DFT results

formula & space group & system & functional & nearest-neighbor Cu-N distance (charge state +2) [Å] & nearest-neighbor Cu-N distance (charge state +1) [Å] & nearest-neighbor Cu-B distance (charge state 0) [Å] & nearest-neighbor Cu-B distance (charge state -1) [Å] \\
\hline
h-BN & P63/mmc & interstitial Cu & DD-RSH-CAM & 2.14 & 2.11 & 1.98 & 2.11 \\